Relaxed structures from a DFT study of interstitial H in amorphous In2O3 (in cells of 150 atoms)

They can include metastable forms and reference structures, such as a clean host or a free molecule. Learned potentials proposed many of the starting structures, and made any amorphous part.

A periodic cell (HIn60O90, charge -1), relaxed in r2SCAN:
151
Lattice="12.5541 0 0 0 12.5541 0 0 0 12.5541" pbc="T T T"
In 1.533 0.373 0.023
In 5.154 5.776 0.034
In 11.196 5.935 0.131
O 1.235 10.757 0.14
O 7.835 10.359 0.352
In 9.781 9.203 0.65
O 2.472 8.232 0.74
In 3.292 10.255 0.851
O 2.22 3.184 1.026
O 3.235 12.384 1.031
O 5.279 2.495 1.21
O 8.336 2.923 1.232
In 0.511 9.183 1.234
O 11.325 2.227 1.252
O 11.83 7.558 1.341
In 8.129 6.367 1.431
O 6.01 7.426 1.368
In 1.99 6.191 1.579
In 11.323 12.54 1.596
In 5.155 0.297 1.698
O 4.017 5.457 1.844
In 6.734 9.349 1.757
O 11.278 10.258 1.825
O 9.207 12.479 1.76
O 0.148 5.072 1.878
O 9.995 5.398 1.998
O 0.8 0.728 2.069
O 5.028 10.633 2.109
In 0.556 2.978 2.3
O 8.637 8.311 2.257
In 3.722 3.254 2.49
In 9.976 3.317 2.49
In 6.865 2.978 2.682
O 1.831 10.177 2.655
O 7.005 5.171 2.788
O 6.675 0.765 3.148
In 11.622 6.349 3.246
In 5.376 6.624 3.208
O 3.824 1.04 3.318
In 2.198 12.252 3.271
O 1.74 7.132 3.405
O 7.225 10.191 3.632
In 8.376 12.01 3.625
O 11.08 12.222 3.639
O 2.074 3.702 3.833
O 11.646 2.905 3.893
O 5.206 3.263 4.018
In 11.396 10.143 3.98
O 8.507 3.235 4.143
O 4.439 8.48 4.141
O 10.909 8.065 4.246
In 5.21 10.386 4.326
In 8.643 8.595 4.419
In 2.252 9.04 4.407
O 7.041 7.24 4.501
In 8.113 5.412 4.672
O 3.184 11.051 4.841
In 5.281 1.119 4.855
O 10.164 5.464 4.859
O 4.496 5.857 4.929
O 9.518 10.442 4.917
O 1.314 0.715 5.018
In 11.773 0.986 4.966
In 2.236 5.75 4.96
O 0.113 5.795 5.182
O 0.453 9.864 5.208
O 8.598 0.449 5.407
O 5.854 11.804 5.634
In 2.099 2.611 5.689
In 11.431 4.053 5.813
In 5.139 4.132 6.05
O 2.622 7.708 6.044
In 8.353 2.363 6.125
In 4.81 7.543 6.149
O 10.613 2.136 6.33
O 6.235 2.262 6.295
In 11.156 7.026 6.265
O 9.181 7.698 6.306
O 3.7 1.488 6.389
O 7.134 4.869 6.382
O 2.976 4.397 6.469
O 11.541 12.024 6.56
In 2.583 12.133 6.64
In 9.448 11.672 6.693
O 6.091 8.999 6.802
O 0.493 3.206 6.871
In 0.043 10.279 7.24
O 11.299 5.282 7.639
In 6.125 11.128 7.606
O 12.303 8.156 7.688
In 7.917 8.315 7.743
O 2.02 10.396 7.727
O 8.246 10.427 7.843
O 1.139 0.751 7.928
In 11.615 1.21 8.018
In 1.985 7.543 8.014
In 5.109 1.572 8.14
O 8.591 2.909 8.112
In 1.159 4.773 8.114
O 4.286 6.67 8.078
O 4.138 12.067 8.087
O 6.807 0.434 8.324
O 5.393 3.806 8.282
In 7.378 4.578 8.466
O 9.848 0.066 8.623
O 6.978 6.754 8.861
O 11.568 10.415 9.091
O 2.543 3.605 9.333
O 5.499 10.079 9.296
In 4.142 4.956 9.432
O 9.3 8.431 9.43
In 8.299 1.268 9.495
O 3.032 8.632 9.518
In 2.145 1.417 9.572
O 11.267 2.506 9.556
In 10.758 4.574 9.576
In 5.217 7.984 9.552
In 3.342 10.76 9.584
In 11.429 8.248 9.719
In 9.479 10.66 9.698
O 8.737 5.03 10.001
O 4.175 1.409 10.064
O 0.372 4.61 10.163
O 6.979 2.742 10.541
H 0.176 5.523 10.466
O 1.834 12.014 10.467
O 11.281 6.43 10.613
O 7.957 11.731 10.603
In 8.191 7.012 10.703
O 4.23 6.624 10.903
O 0.521 8.733 10.937
In 0.014 10.84 10.959
O 6.64 8.371 11.114
In 6.323 10.491 11.243
O 1.097 2.047 11.346
In 2.319 7.717 11.266
O 9.249 1.546 11.429
O 4.292 4.074 11.488
O 10.571 10.005 11.459
In 11.345 2.086 11.614
In 5.315 2.16 11.626
In 2.066 3.913 11.558
O 4.247 10.252 11.578
In 8.412 3.648 11.798
O 10.534 4.093 11.828
O 11.892 0.059 12.085
O 1.665 5.888 12.1
O 7.194 5.422 12.268
O 6.135 0.219 12.382
O 9.355 7.233 12.439
In 8.23 0.049 12.539

A periodic cell (HIn60O90, charge -1), relaxed in HSE06:
151
Lattice="12.5541 0 0 0 12.5541 0 0 0 12.5541" pbc="T T T"
In 1.527 0.384 0.026
In 5.15 5.784 0.039
In 11.155 5.974 0.12
O 1.22 10.772 0.137
O 7.753 10.368 0.359
In 9.681 9.302 0.615
O 2.472 8.26 0.718
In 3.278 10.274 0.832
O 2.227 3.155 1.031
O 3.233 12.388 1.005
O 5.274 2.506 1.218
O 8.348 2.932 1.24
In 0.501 9.195 1.21
O 11.32 2.219 1.261
In 8.122 6.402 1.435
O 6.007 7.434 1.385
O 12.054 7.431 1.355
In 1.934 6.225 1.581
In 11.324 12.541 1.594
In 5.134 0.31 1.697
O 9.209 12.409 1.75
O 4.005 5.478 1.833
In 6.692 9.357 1.785
O 11.255 10.199 1.804
O 0.175 5.01 1.952
O 9.995 5.421 1.985
O 0.811 0.726 2.067
O 4.998 10.64 2.113
O 8.619 8.352 2.231
In 0.571 2.951 2.321
In 3.726 3.287 2.479
In 9.99 3.335 2.482
In 6.865 2.98 2.673
O 1.812 10.177 2.658
O 7.012 5.17 2.772
O 6.666 0.767 3.144
In 5.381 6.622 3.216
O 3.826 1.004 3.323
In 11.631 6.315 3.253
In 2.182 12.246 3.285
O 1.835 7.114 3.433
O 7.195 10.198 3.642
In 8.337 12.002 3.614
O 11.182 12.189 3.621
O 2.095 3.675 3.843
O 11.636 2.883 3.9
O 5.206 3.258 4.005
In 11.4 10.113 3.958
O 8.51 3.228 4.134
O 10.898 8.039 4.21
O 4.456 8.493 4.167
In 5.178 10.408 4.321
In 8.661 8.596 4.4
In 2.247 9.033 4.408
O 7.103 7.226 4.455
In 8.123 5.392 4.65
In 5.27 1.12 4.85
O 10.168 5.444 4.862
O 4.54 5.878 4.948
O 9.518 10.452 4.868
O 3.155 11.045 4.854
O 1.313 0.722 5.036
In 11.774 0.968 4.976
In 2.252 5.737 4.973
O 0.119 5.806 5.179
O 0.428 9.807 5.209
O 8.635 0.447 5.382
O 5.83 11.803 5.64
In 2.114 2.614 5.694
In 11.445 4.048 5.814
In 5.161 4.131 6.037
In 8.352 2.349 6.109
O 2.629 7.714 6.063
In 4.795 7.561 6.164
O 10.643 2.127 6.343
O 6.234 2.252 6.28
In 11.159 7.012 6.258
O 9.22 7.757 6.308
O 3.699 1.482 6.397
O 3.026 4.387 6.441
O 7.156 4.852 6.362
O 11.533 12.001 6.572
In 9.451 11.656 6.67
In 2.577 12.152 6.653
O 6.103 8.976 6.823
O 0.527 3.263 6.854
In 0.041 10.254 7.234
O 11.266 5.271 7.635
In 6.113 11.123 7.61
O 12.301 8.142 7.688
In 7.936 8.318 7.739
O 1.993 10.452 7.734
O 8.248 10.433 7.829
O 1.12 0.802 7.947
In 11.593 1.196 8.04
In 1.998 7.481 8.018
In 5.109 1.572 8.133
O 8.56 2.885 8.093
In 1.157 4.771 8.147
O 4.299 6.669 8.094
O 4.131 12.064 8.098
O 6.788 0.426 8.34
O 5.416 3.816 8.285
In 7.396 4.585 8.44
O 9.828 0.062 8.612
O 7.01 6.756 8.846
O 11.57 10.402 9.097
O 5.472 10.058 9.281
O 2.544 3.635 9.361
In 4.16 4.947 9.441
O 9.313 8.444 9.436
In 8.285 1.267 9.495
In 5.222 7.97 9.546
O 2.989 8.619 9.516
In 2.144 1.418 9.588
O 11.246 2.504 9.57
In 10.756 4.574 9.58
In 3.322 10.749 9.575
In 11.438 8.242 9.695
In 9.476 10.672 9.685
O 4.173 1.454 10.049
O 8.735 5.023 9.996
O 0.353 4.605 10.174
H 0.168 5.512 10.48
O 1.826 12.01 10.463
O 6.992 2.73 10.573
O 11.264 6.434 10.607
O 7.942 11.712 10.611
In 8.208 7.013 10.693
O 4.239 6.625 10.903
O 0.484 8.732 10.966
In -0.001 10.847 10.963
O 6.655 8.367 11.078
In 6.312 10.47 11.218
O 1.108 2.053 11.35
In 2.301 7.715 11.268
O 9.244 1.532 11.431
O 4.308 4.08 11.495
O 10.531 10.096 11.471
In 11.33 2.094 11.626
In 5.316 2.166 11.628
In 2.084 3.908 11.581
O 4.248 10.273 11.568
In 8.407 3.655 11.81
O 10.52 4.107 11.843
O 11.9 0.078 12.098
O 1.697 5.879 12.102
O 7.203 5.447 12.28
O 6.136 0.26 12.404
O 9.363 7.287 12.445
In 8.213 0.056 12.535
